When ordered In$_{0.25}$Al$_{0.25}$Ga$_{0.5}$P$_{0.25}$Sb$_{0.75}$ [Cm, no. 8] is calculated with OFR2, the energy relative to the composition-weighted average of InGa$_3$PSb$_3$ and InAl$_3$PSb$_3$ in their R3m forms is 1.828 meV atom⁻¹.